Calculated properties

## BaFeO6I in P312, #149, (11-20) surface plane, 5.2 Å film
r2SCAN+rVV10 results
remark: not the ground state
conduction band minimum below the vacuum level: 5.35 eV

## Nb3WMo2 in Cmmm, neutral Nb vacancy (next to 4 Nb and 4 W), 24-atom cell, from the pure elements
r2SCAN meta-GGA results
defect formation enthalpy ΔHf: 3.77 eV

## Zr2SSeTe2 in Pm, sheet, 4 layers
HSE06+D3(BJ) results
remark: doubtful
conduction band minimum below the vacuum level: 4.80 eV

## In2S3 in I41/amd, Ge substituting for In (site 1 of 3), 1 in 16
DFT (PBEsol) results
remark: doubtful
net spin magnetization integrated over the cell: 0.099 μB
largest on-site spin moment: 0.020 μB

## UCu4Al8 in I4/mmm, #139, neutral U-on-Cu antisite, 26-atom cell, from the pure elements
SevenNet-l3i5 (machine-learned potential) results
defect formation enthalpy ΔHf: 1.89 eV

## Hg5SeTe4 in Cm, #8, (010) surface plane, 4.6 Å film
PBEsol+D3 results
ionization potential (IP): 5.20 eV

## Ta5NbMo6 in Immm, #71, neutral Nb-on-Ta antisite (site 2 of 3), 24-atom cell
DFT (PBEsol) results
D(E) averaged from about 0.4 eV below to about 0.4 eV above EF: 0.716 states/eV per atom

## CsCl-type ruthenium aluminide, Nb atom occupying a Ru lattice site, 1 in 16
HSE06 hybrid DFT results
D(E) averaged from about 0.4 eV below to about 0.4 eV above EF: 0.392 states/eV per atom